crystal & theory & remark & activation barrier with respect to the separately adsorbed reactants [eV] \\
\hline
the reaction CH2CHCHCH2* + O* → CH2CHCHCH* + OH* on Ru(0001) & rev-vdW-DF2 & this method missed its lab check & 1.46 \\